InP, complex formed by Se incorporated on the P sublattice and Cd incorporated on the In sublattice | DFT-r2SCAN | binding energy (positive if they attract) (Cd_In(-1) + Se_P(+1) → Cd_In–Se_P(0)) 0.48 eV
(0 0 1)-oriented HfTi2Ni4Sb4 surface in I-42m, 2 Ni termination above Sb, from the bulk band edges | DFT-r2SCAN | ionization potential 4.5 eV
InGaZnO4 in P2/m, complex formed by N incorporated on the O sublattice and Li incorporated on the Zn sublattice, long-range-ordered alloy | PBE0 (remark: the host may rearrange around Li_Zn–N_O(+6); Li_Zn–N_O(+6) may not be converged; Li_Zn–N_O(+4) has rearranged away from the named sites; Li_Zn–N_O(+4) may not be converged) | transition level above valence band (+6/+4) 0.68 eV
GdTi0.125Al0.875O3 in Pnma, random mixed crystal | r2SCAN+U | formation energy -3.6 eV per atom
tetragonal WSi2 in I4/mmm, dilute Zn solute | DFT-r2SCAN (remark: it replaces Si) | heat of solution at saturation 0.45 eV | change of volume 1.9 Å³ per solute atom
(0 0 1)-oriented ordered K0.75Li0.25Si surface in Pnma, 2 K termination above KSi, from the bulk band edges | DFT-HSE06 | electron affinity 0.6 eV
(1 0 0)-oriented Bi6MgNb3O18 surface in P1, O termination above Bi | DFT-r2SCAN | work function 5.7 eV
BaO3 in Aea2, (010) surface, ending in O over BaO | DFT-r2SCAN | surface energy 0.4 J/m²
ZrSe3 in P21/m, As incorporated on the Se sublattice, Wyckoff 2e, x = 0.61, y = 0.25, z = 0.83 | r2SCAN+rVV10 with HSE06 band edges | transition level above valence band (+1/0) 0.04 eV | transition level below conduction band (+1/0) 1.00 eV | transition level above valence band (0/-1) 0.50 eV | transition level below conduction band (0/-1) 0.54 eV
Ba2LaAg5S6 in C2/m, Eu incorporated on the La sublattice, under the most favorable growth conditions for the defect | r2SCAN with HSE06 band edges | formation energy with Fermi level in mid gap -0.14 eV
ZrSi2O6 in C2/c, Al on Si's site | r2SCAN with HSE06 band edges (remark: further charges may be stable) | zero phonon line (electron capture at charge 0) 4.89 eV | relaxation energy (electron capture at charge 0) 1.34 eV | mean phonon energy (electron capture at charge 0) 87 meV | lower bound on the Huang Rhys factor (electron capture at charge 0) 15.5 | classical barrier to nonradiative capture (electron capture at charge 0) 2.34 eV | emission peak if radiative (electron capture at charge 0) 3.54 eV
α-quartz SiO2 in P3221, complex formed by H at an interstitial site and an O-site vacancy | DFT-HSE06 (remark: v_O–H_i(+3) is lower with its parts further apart; v_O–H_i(+3) may not be converged; shallow levels aren't counted) | highest stable charge 3 e
YAg2 in I4/mmm, (101) surface, ending in Y over Ag | DFT-r2SCAN | work function 3.0 eV
AlN, In hopping between interstitial positions, +1 charge state | DFT-HSE06 (remark: r2SCAN's barrier changed by +0.47 eV from the smaller supercell to the larger, so it may not be converged in the cell's size; r2SCAN's value in the smaller cell, where this and the later corrections are taken, differs from the larger cell's by 0.49 eV; this method missed its lab check) | migration barrier (within the (0 0 1) plane) 0.57 eV
BiTaO4 in Pnna, Ta-site vacancy | r2SCAN with HSE06 band edges | zero phonon line (electron capture at charge -2) 2.80 eV | relaxation energy (electron capture at charge -2) 0.90 eV | mean phonon energy (electron capture at charge -2) 67 meV | classical barrier to nonradiative capture (electron capture at charge -2) 0.99 eV | emission peak if radiative (electron capture at charge -2) 1.89 eV | emission width at 300 K (electron capture at charge -2) 0.62 eV
(1 0 1)-oriented ZrIn surface in P4/mmm, ZrIn termination above ZrIn | DFT-r2SCAN | tensile surface stress averaged over directions 1.7 N/m
(1 0 0)-oriented Cu2InAlS4 surface in I-42m, 2 S termination above Cu2InAl, from the bulk band edges | DFT-HSE06 | electron affinity 3.5 eV
ReO2F3 in P21/c, (10-4) surface, ending in OF (out of ReO2F2) over ReOF (out of ReO2F2) and F, from the bulk band edges | DFT-HSE06 | ionization potential 10.4 eV
rhombohedral LiTaO3, N hopping between interstitial positions, +3 charge state | CCSD(T) embedded in RPA+ (remark: In earlier runs, with structures that HSE06 relaxed itself, its barrier was 0.95 eV, so r2SCAN's may not suit this or the later methods; this method missed its lab check) | migration barrier (within the (0 0 1) plane) 0.90 eV
Cu2GaAlTe4 in I-4, F incorporated on the Te sublattice | r2SCAN+rVV10 with HSE06 band edges | unpaired electrons (charge +1) 0.00 | unpaired electrons (charge 0) 1 | unpaired electrons (charge -1) 0.00
(0 1 0)-oriented Ru5Si3 surface in Pbam, a half-occupied layer of RuSi termination above Ru | DFT-r2SCAN | work function 4.6 eV
(0 1 0)-oriented NaCuF3 surface in P21/c, F termination above F and Na | DFT-r2SCAN | outer atoms move out from slab middle (F) -0.26 Å
(1 0 0)-oriented CaNiGa2 surface in Cmcm, CaNiGa2 termination above CaNiGa2 | DFT-r2SCAN | work function 4.1 eV
Sr6Mg7H26 in C2/m, (51-2) surface, ending in half a plane of H over H, H, half a plane of H and 2 H, from the bulk band edges | DFT-HSE06 | electron affinity 1.7 eV
Cd2OSe in I-42d, F incorporated on the Se sublattice, under the most favorable growth conditions for the defect | r2SCAN with HSE06 band edges (remark: Its formation energy is below zero at every Fermi level, so either the crystal takes up this defect in bulk, or a competing phase that would limit it isn't listed) | formation energy with Fermi level in mid gap -0.54 eV
KC3O4N3 in C2/m, O-site vacancy, 8j site, fractional coordinates 0.05, 0.16, 0.81, in equilibrium with the competing phases the host would decompose into | r2SCAN with HSE06 band edges (remark: Its formation energy is below zero at every Fermi level, so either the crystal takes up this defect in bulk, or a competing phase that would limit it isn't listed) | formation energy with Fermi level at valence band top (charge +2) 0.24 eV | formation energy with Fermi level at valence band top (charge +1) -0.67 eV | formation energy with Fermi level at valence band top (charge 0) -0.72 eV
CaNi0.25Fe0.75Si2O6 in C2/c, random alloy | r2SCAN+U | formation energy -2.9 eV per atom
RbCu2VS4 in Ama2, N incorporated on the S sublattice, 4b position, fractional coordinates 0.25, 0.3, 0.51 | DD-RSH-CAM | transition level above valence band (+1/0) 0.72 eV | transition level below conduction band (+1/0) 2.35 eV | transition level above valence band (0/-1) 1.35 eV | transition level below conduction band (0/-1) 1.71 eV
Cd3BeTe4 in I-42m, Cd antisite on the Te site | r2SCAN+rVV10 with HSE06 band edges | unpaired electrons (charge +2) 0.00 | unpaired electrons (charge +1) 1 | unpaired electrons (charge 0) 0.00 | unpaired electrons (charge -1) 1 | unpaired electrons (charge -2) 0.00
PbY2I2 in R-3m | r2SCAN+rVV10 | exfoliation energy 13.1 meV/Å² | exfoliation energy 44 meV/atom | layer ionisation energy 4.19 eV
B4C in Cm, Cl incorporated on the C sublattice, 2a (0.57, 0, 0.92) | DFT-HSE06 | transition level above valence band (+3/+2) 0.72 eV | transition level below conduction band (+3/+2) 3.07 eV | transition level above valence band (+2/+1) 1.19 eV | transition level below conduction band (+2/+1) 2.60 eV | transition level above valence band (+1/0) 2.23 eV | transition level below conduction band (+1/0) 1.56 eV
LiO3 in Imm2, (110) surface, ending in O over LiO | DFT-r2SCAN | surface energy 0.2 J/m²